Crystal; Symmetry; Functional; Energy of formation [eV per atom]; experimental value
Tb₅Fe₁₂As₇; P4/mmm, #123; r2SCAN meta-GGA; -0.76; -
PtPSCl; Pc; r2SCAN meta-GGA; -0.74; -
Lu₄As₃Se; Cmmm, #65; DFT (PBEsol); -1.57; -
TlAgHg₂As₂Se₆; I4̄2m, #121; r2SCAN+rVV10; -0.22; -
beta-vanadyl phosphate; -; HSE06 hybrid DFT; -2.33; VO(PO4) (phase not stated): formation enthalpy -1658.5 kJ/mol (298 K)
Ba₄Pb₂Mg₁₁F₃₄; P1̄, #2; r2SCAN meta-GGA; -3.78; -
ZrZn₃; P6₃/mmc, #194; DFT (PBEsol); -0.31; -
Si₃B₃O₉N; P6̄c2, #188; r2SCAN meta-GGA; -2.58; -
FeBe₃AlB; R3m, #160; r2SCAN meta-GGA; -0.20; -
1T-Ta2CS2; P-3m1; vdW-DF-cx; -1.03; -
lithium aluminate; Pnma, #62; r2SCAN+rVV10; -2.97; LiAlO2 (phase not stated): formation enthalpy -1188.7 kJ/mol (298 K)
TaReB₄; P6̄m2, #187; r2SCAN meta-GGA; -0.42; -
K₁₁Bi₅O₁₂; P1, #1; r2SCAN+rVV10; -1.47; -
Ca₄FeO₅; C2/m, #12; r2SCAN+U; -2.89; -
Sc₃ZrN₄; Cmmm, #65; r2SCAN meta-GGA; -2.15; -
Ca₂GeSi₃; Imm2, #44; r2SCAN meta-GGA; -0.41; -